Rb2CaZn2Se4 (C2/m), neutral Zn interstitial, 36-atom cell, from the pure elements by SG4 (remark: doubtful: it includes the strain energy of another functional's geometry) -> formation energy 1.8 eV
CaScNi<sub>2</sub>Al<sub>4</sub> (No. 38), Cd atom occupying a Ca lattice site (Cd<sub>Ca</sub>), 1-in-4 replacement by PBEsol -> substitution energy 0.7 eV
TiRhAs, (110) thin film, film thickness ~8 Å, plane indexed on the ordered lattice by PBEsol (remark: doubtful: the gap is so narrow that the bands may be crossed or inverted) -> calculated band gap 0.1 eV
(110)-oriented Zr<sub>2</sub>NbBi surface (No. 123), film thickness 15.5 Å by vdW-DF-cx -> density of states within about 0.2 eV of the Fermi level 0.799 states/eV per atom
TiWRh<sub>3</sub>Co<sub>3</sub> (No. 115) by r²SCAN -> lattice constant a 3.681 Å, lattice constant c 7.477 Å
TaIrAl (No. 189), neutral Ir antisite on the Al site (Ir<sub>Al</sub>), 27 atoms per supercell, pure elements as reference by HSE06 (remark: doubtful: it includes the strain energy of another functional's geometry) -> formation energy -0.4 eV
Mo<sub>2</sub>Ir<sub>5</sub>Pt (No. 38), neutral Pt antisite on the Ir site (Pt<sub>Ir</sub>) (site 3 of 3), supercell size: 32 atoms by optB88-vdW -> density of states within about 0.4 eV of the Fermi level 0.801 states/eV per atom
(001)-oriented Sc<sub>2</sub>Zr<sub>3</sub>C<sub>4</sub> surface (No. 12), film thickness 14.1 Å by r²SCAN -> work function 2.5 eV
Al<sub>5</sub>GaP<sub>5</sub>As (No. 1) by r²SCAN -> formation energy -0.7 eV per atom
Sc5AuAl4 (P4/mmm) by BEEF-vdW (remark: doubtful) -> density of states within about 0.2 eV of the Fermi level 0.705 states/eV per atom
2H-barium nickelate (No. 194), Pt atom occupying a Ni lattice site (Pt<sub>Ni</sub>), 1-in-6 replacement by DD-RSH-CAM -> calculated widest gap near the Fermi level 3.868 eV, calculated gap between filled and empty levels 3.868 eV
(10-10)-oriented Y<sub>6</sub>AlSb<sub>2</sub> surface (No. 189), film thickness 21.2 Å by r2SCAN+SOC -> density of states within about 0.2 eV of the Fermi level 1.194 states/eV per atom
Nb<sub>4</sub>ZnSi (No. 124), neutral Nb monovacancy (V<sub>Nb</sub>), 24 atoms per supercell, pure elements as reference by optB88-vdW (remark: doubtful: it includes the strain energy of another functional's geometry) -> formation energy 2.9 eV
Zr<sub>2</sub>TiVC<sub>4</sub> (No. 160), W atom occupying a vanadium lattice site (W<sub>V</sub>), 1-in-4 replacement by PET-OMat-S (machine-learned potential) -> substitution energy 0.3 eV
NiCu<sub>3</sub>Ru<sub>5</sub> (No. 44) by r²SCAN -> density of states within about 0.4 eV of the Fermi level 0.926 states/eV per atom, energy of mixing from NiCu8 and NiRu8 in the I4/mmm structure 111.0 meV/atom
Ca2PtO4 (Pbam) by MACE-MPA-0 (machine-learned potential) -> volume 13 Å³ per atom